- gas-phase dissociation AsEt⁻ → As + C2H5⁻: ωB97M-V//ωB97X-D3(BJ) (remark: not checked against measurements) dissociation energy (T = 0 K) 3.30 eV
- otherwise H-covered 4H-SiC(0001), reaction SiH3* + H* → SiH2* + H2(g) (elimination from an adsorbed fragment; the group's H leaves with the other site's H, and its Si atom bonds to that site) at two neighbouring top atoms (Si-SiH3 and Si-H), 0.98 nm² cell: HSE06-D3(BJ)//r2SCAN+rVV10 with a ωB97M-V cluster correction (remark: not checked against measurements) energy of reaction including desorption of the gaseous product 1.65 eV, reaction energy (to the adsorbed products, before desorption) 1.60 eV, desorption energy of the gas-phase product 0.05 eV
- P-doped silica glass (PSG, atomic P/Si = 1/8, Si32P4O74 supercell), one CO molecule, deepest energy well in a single cell, centered 3.05 Å from the closest atom of the undisturbed matrix, with a closest O–O contact of 3.08 Å: PBE0-D3(BJ) on r2SCAN+rVV10 geometries (remark: not checked against measurements; the glass is a bond-switching model) energy of solution from the gas phase (negative if energetically favourable) -0.30 eV
- GeHF2Cl⁺ → F⁺ + GeHFCl in the gas phase: ωB97M-V//ωB97X-D3(BJ) (remark: not checked against measurements) dissociation energy (T = 0 K) 10.77 eV
- a free-standing (001) film of 8 cation layers cut from monoclinic (P21/c) Hf0.5Zr0.5O2, Hf and Zr in alternate planes, bare: r2SCAN+rVV10 (remark: not checked against measurements) average bond length d_avg in cation layer 7 counted from the side where the vacuum level is higher 2.122 Å, average bond length d_avg in cation layer 8 counted from the side where the vacuum level is higher 2.061 Å
- NH3 on unpassivated hexagonal La2O3(0001), adsorbed without dissociation, 0.83/nm²: r2SCAN+rVV10 slab deformation energy 0.04 eV, E_def(adsorbate) 0.01 eV, interaction energy between the distorted adsorbate and distorted surface -0.73 eV, nonlocal vdW term of the adsorption energy -0.11 eV, zero-point vibrational energy difference upon adsorption 0.07 eV, ω_max of the adsorbate (harmonic) 3597 1/cm
- clean Si(100)-p(2×2) with buckled dimers, band of the rock of CH3 bonded to C (mixed with the C-C stretch of CH3 bonded to C; rock of CH3 bonded to N; the 4th highest in wavenumber of 4 such; 2 modes per cell) at the reacting site after the step Hf(NEtMe)4 → Hf(NEtMe)3* + NEtMe*, 1.2 nm² supercell: r2SCAN+rVV10 (remark: the product may have lower forms) harmonic freq. (intensity-weighted avg.) 901 1/cm, ν̃_harm with H replaced by ²H 746 1/cm
- AlCl3 adsorbed on the Al/Rh termination of RhAl(110): r2SCAN+rVV10//rev-vdW-DF2 (remark: the same calculation in rev-vdW-DF2 missed its lab check on binding energies) adsorption free energy in the harmonic approximation at 200 °C and 10 Pa -0.90 eV, adsorption free energy in the harmonic approximation at 300 °C and 10 Pa -0.65 eV, adsorption free energy in the harmonic approximation at 400 °C and 10 Pa -0.41 eV
- InSb (space group F-43m), C on In's site at the intrinsic stacking fault on (111), charge +1: r2SCAN (VASP) (remark: not checked against measurements; the reference site may not be converged; uncertain by about 0.005 eV from the potential step across the fault) dopant segregation energy at the site closest to the fault plane, taken from the side of the polar fault with the lower dopant energy, negative values meaning segregation is favored 0.004 eV, minimum segregation energy over sites near the planar fault, for the side of the polar fault on which the defect has the lower energy, negative if bound to the fault -0.010 eV
- (Sr, Ti) co-doped layered hexagonal GaN with 12.5% Sr and 12.5% Ti on the cation sites, layers held flat, stress-free, Ga36Sr6Ti6N48 SQS supercell, one configuration: r2SCAN+rVV10 (remark: not checked against measurements) E − E_wz 352.1 meV per formula unit
- aluminum arsenide (AlAs), Al_As, charge state -2: DFT (r2SCAN) (remark: such values missed their lab check, which had only other elements) Al 2p E_B(defective) − E_B(pristine) in the initial-state picture for an atom 0.0 Å from the defect centre -3.93 eV, initial-state contribution to the Al 2p XPS binding-energy shift from the pristine crystal, averaged over 4 atoms 2.4 Å from the defect centre -1.65 eV
- gas-phase dissociation TaF5(NH3)⁺ (in loosely held pieces) → TaF5 + NH3⁺: ωB97M-V//ωB97X-D3(BJ) (remark: not checked against measurements) dissociation energy (T = 0 K) 0.72 eV
- amorphous InGaZnO4, O atom (bonded to 2 In, 1 Ga and 1 Zn; 3.03 Å from the defect) at interstitial H (charge -1; as a hydroxyl; nearest metals Ga at 2.2 Å, Zn at 2.3 Å, Ga at 2.7 Å, Ga at 2.7 Å and In at 3.0 Å): DFT (r2SCAN) (remark: such values missed their lab check; a learned potential made the glass; metals trap two of the electrons, and in HSE06 such forms are almost never as stable as charge +1) ¹⁷O quadrupole coupling C_Q (eQV_zz/h) 1.80 MHz, asymmetry parameter η of the electric field gradient tensor 0.71
- gas-phase ligand exchange MoH2Cp2 + Zn(C2H5)2 → MoH(C2H5)Cp2 + ZnH(C2H5): transition-state theory with Eckart tunneling on ωB97M-V//ωB97X-D3(BJ) (remark: not checked against measurements; part of the path wasn't followed, so the barrier may be higher) log10 P_rxn (per collision, T = 100 °C, high-pressure limit) -28.9, log10 P_rxn (per collision, T = 200 °C, high-pressure limit) -24.2, log10 P_rxn (per collision, T = 300 °C, high-pressure limit) -21.2, log10 P_rxn (per collision, T = 400 °C, high-pressure limit) -19.0
- isolated neutral Zr–Pd diatomic system, energies in the center-of-mass system, classical scattering by the repulsive branch of the lowest state identified: scalar-relativistic r2SCAN (remark: not checked against measurements) diffusion cross section at 100 eV 4.57 Å², diffusion cross section at 300 eV 3.03 Å², diffusion cross section at 1000 eV 1.77 Å², diffusion cross section at 3000 eV 0.942 Å²
- c-indium sesquioxide, O_i-H_i pair, charge 0, spin 1/2, about C1 symmetry, nucleus: In with 6 O at 2.17 to 2.24 Å, 2.64 Å from the atom with the most spin: r2SCAN on HSE06 geometries (remark: this charge is never the stable one) C_Q(¹¹⁵In) 155 MHz, spin density integrated over the atom's Voronoi cell -0.004 electrons
- amorphous fluorinated silicon oxide (SiOF) with 7 at.% fluorine (simulation cell Si36F8O68), one Ne atom, in the transition state at the diffusion bottleneck of one model cell, within a ring of 8 silicon and 8 oxygen atoms, centred 1.78 Å from the nearest atom of the undistorted glass, with a closest contact of 2.37 Å between Ne and F: r2SCAN+rVV10 (remark: the glass is a bond-switching model; the top is approximate, as no saddle converged) net charge on the Ne atom by Bader partitioning -0.02 e, largest single-atom displacement of the glass network 0.67 Å, strain energy stored in the glass 0.23 eV
- amorphous HfO2 with 6.7 OH per nm², inhibitor layer of isopropanol (bound by iPrOH + OH* → C3H7O* + H2O), 1.19 nm² cell: rev-vdW-DF2//r2SCAN+rVV10 (remark: r2SCAN+rVV10 missed its lab check on layers' densities and losses; one patch of a glass that a learned potential made; the full layer is unfavourable at 200 °C and 100 Pa) reaction energy per newly adsorbed molecule as the surface density rises from 4.2 to 5 molecules/nm² 0.51 eV, reaction energy per newly adsorbed molecule as the surface density rises from 5 to 5.9 molecules/nm² 1.44 eV
- OH-terminated α-cristobalite SiO2(101) bearing 4.9 single Si–OH groups per square nanometer, N atom (in C9H22N3, which has no bond to the surface; bonded to H and 2 C; donating an H bond to O) of reacted N,N'-diisopropyl-N'',N''-dimethylguanidine (turned into C9H22N3 (with H from the slab, with no bond to the surface)), θ = 0.61 nm⁻²: r2SCAN ΔSCF on r2SCAN+rVV10 geometries (remark: not checked against measurements; other products may be lower) core-level N 1s binding-energy shift (relative to N bonded to H and 2 C in gaseous Hguan) 0.59 eV, initial-state part of the N 1s shift (relative to N bonded to H and 2 C in gaseous Hguan) 1.46 eV, final-state (screening) part of the N 1s shift (relative to N bonded to H and 2 C in gaseous Hguan) -0.87 eV
- clean TiN(100), reaction [C2H5O]* + Hf(NMe2)4 → NMe2* + [C2H5O]Hf(NMe2)3 (Hf(NMe2)4 = tetrakis(dimethylamido)hafnium) at a full inhibitor layer of ethanol (bound by EtOH → C2H5O* + ½ H2; 6.7 per nm²), surface cell area 1.78 nm², p = 10 Pa: transition-state theory on optB88-vdW//r2SCAN+rVV10 (remark: not checked against measurements; from a constrained structure, not a true saddle; the final products' energy is unknown; with estimated vibrations) log10(r_net / s⁻¹) per site at 150 °C, competing reactions neglected -50.8, log10(r_net / s⁻¹) per site at 250 °C, competing reactions neglected -42.6, log10(r_net / s⁻¹) per site at 350 °C, competing reactions neglected -36.9
- isolated neutral N–Br diatomic system, lowest state found, referenced to the free atoms: scalar-relativistic CCSD(T) (remark: not checked against measurements) interatomic potential energy U(r) at r = 1.1 Å 21.02 eV, interatomic potential energy U(r) at r = 1.2 Å 10.67 eV, interatomic potential energy U(r) at r = 1.3 Å 4.641 eV, interatomic potential energy U(r) at r = 1.4 Å 1.204 eV, interatomic potential energy U(r) at r = 1.5 Å -0.680 eV, interatomic potential energy U(r) at r = 1.6 Å -1.636 eV
- H/Si(001)-(2×1) with rebonded SB-type steps, reaction H* + H* → H2(g) (recombinative desorption) at two neighbouring rebonded atoms at a step's foot (Si-H and Ge-H), surface cell area 4.73 nm²: HSE06-D3(BJ)//r2SCAN+rVV10 (remark: not checked against measurements) energy change of reaction, final state = separated products 2.04 eV, ΔE(ads. products), pre-desorption reaction energy 1.97 eV, desorption energy of the gaseous product 0.07 eV
- aqueous reaction H2O + Zn(OH)(OZn(OH)(H2O)2)(H2O)2 → Zn(OH)2(H2O)2 + Zn(OH)2(H2O)2, undissociated species, c = 1 mol/L, pure H2O as implicit solvent only: r2SCAN-D4/SMD//B3LYP-D4 (remark: checked against only a few measurements) Gibbs free energy of reaction at 25 °C 62.1 kJ/mol
- amorphous In-Ga oxide (In:Ga = 1:1), O atom (bonded to 2 In and 2 Ga; 3.13 Å from the defect) at an O vacancy (charge +2; the missing O was bonded to 2 In and 1 Ga; nearest metals Ga at 2.5 Å, In at 2.5 Å, In at 2.6 Å, Ga at 2.7 Å and In at 3.4 Å): DFT (r2SCAN) (remark: not checked against measurements; a learned potential made the glass; without the cell's charged background, about 0.2 eV higher per unit of positive charge; with the core hole its sign may differ) O 1s binding energy shift in the initial-state approximation, relative to the O mean in the pristine film -0.02 eV, initial-state chemical shift of the O 1s XPS binding energy from the same atom's defect-free value -0.17 eV
- TiN(111) bearing a full monolayer of O on the next N sites, one third of them capped with H, vs. amorphous SiO2 at 4.1 OH/nm², initial uptake of tricarbonyl(trimethylenemethane)ruthenium with no inhibitor, under 10 Pa of precursor: transition-state theory on optB88-vdW//r2SCAN+rVV10 (no better than guessing on published processes) (remark: r2SCAN+rVV10 missed its lab check on sticking probabilities; first steps on ideal surfaces, not a film's selectivity; one patch of a glass that a learned potential made; the limits are for a further step that takes 1 s or no time; the reference surface relaxed to a lower form; the slab has a lower form; this approach missed its lab check on selectivity; uptake on oxidised TiN may be too low) lower-bound log₁₀ uptake-rate ratio, oxidised TiN/SiO2, at 250 °C -6.6, lower-bound log₁₀ uptake-rate ratio, oxidised TiN/SiO2, at 350 °C -7.0, upper limit of lg(R_TiN,ox/R_SiO2) at T = 250 °C -4.3, upper limit of lg(R_TiN,ox/R_SiO2) at T = 350 °C -1.2
- h-BN-like Al0.75Sc0.25N with 8.33% Y substitution on the cation sublattice, layers constrained to be planar, stress-free, Al32Sc12Y4N48 SQS supercell, one configuration: DFT (LDA) (remark: not checked against measurements) a 3.433 Å, unit-cell parameter c 4.288 Å
- gaseous MoO, name: molybdenum monoxide: ωB97M-V without VV10//ωB97X-D3(BJ) (remark: not checked against measurements) static isotropic electronic polarizability α_iso 10.3 Å³
- adsorbate-free rutile-type TiO2(110), ligand transfer O* + Hacac → O-H* + acac*, which hands acac to a top Ti atom (originally bonded to 5 O), surface unit cell of 1.15 nm²: RPBE//r2SCAN+rVV10 (remark: not checked against measurements; sensitive to the slab's thickness) adsorption energy of the reactant in the initial state, negative when bound 0.16 eV, reaction energy ΔE_r from the isolated reactants to the product -0.25 eV
- Mo cluster with 5 atoms on a free-standing MoS2 single layer containing V_S at one in 16 top S sites, lowest-energy isomer identified, without surface reaction: DFT-PBEsol (remark: the same calculation in r2SCAN+rVV10 missed its lab check) E_form per atom (vs. bulk metal) 2.13 eV, cluster binding energy per atom with respect to atoms in vacuum (> 0 if bound) 4.99 eV
- aluminum nitride (AlN), O_N-B_Al pair, charge +1, Cs symmetry, local vibrational mode: the 2nd highest of 2: PBEsol at r2SCAN's lattice (remark: may lie within the host's longitudinal optical band) harmonic vibrational wavenumber 963 1/cm
- P21/c ZrO2 with 6.25% of the cations replaced by Al, charge-balanced by O vacancies at 1.56% site concentration, epitaxially strained to the (001) plane of the polar phase at +3% biaxial strain, in its own lowest-energy orientation, single Zr30Al2O63 SQS: DFT (LDA) (remark: not checked against measurements) ε_r^S (static, mean) 19.1, clamped out-of-plane static permittivity, with the long and twofold axes both in the film plane 21.1, mean electronic dielectric constant 5.14, smallest principal component of the clamped static dielectric tensor 16.5, intermediate principal static dielectric constant at constant strain 19.7, largest principal low-frequency dielectric constant, clamped (fixed strain) 21.3
- Mg-substituted polar orthorhombic ZrO2 with Mg on 6.25% of cation sites and 3.12% of the O sites vacant to compensate it, (001) film, equibiaxial strain +2%, one SQS realization, cell contents Zr30Mg2O62: DFT (r2SCAN) (remark: not checked against measurements; the polar phase is strongly distorted; linear only in small fields) ε_r^S (static, mean) 34.1, ε_zz^S (static, z along the film normal) 48.3, long-axis (a) static dielectric constant, strain-clamped 21.7, ε_22^S (static) 32.5, ε_c at fixed strain (static, polar axis) 48.3